Calculated properties

| compound | space group | case | method | Fe–S nearest-neighbour bond length for charge 0 [Å] | displacement of Fe from the lattice site in charge state 0 [Å] | Fe–S nearest-neighbour bond length for charge -1 [Å] | displacement of Fe from the lattice site in charge state -1 [Å] | Fe–S nearest-neighbour bond length for charge -2 [Å] | displacement of Fe from the lattice site in charge state -2 [Å] |
|---|---|---|---|---|---|---|---|---|---|
| 3R-MoS₂ | R3m | iron dopant on a molybdenum site | DD-RSH-CAM | 2.42 | 0.01 | 2.42 | 0.06 | 2.41 | 0.02 |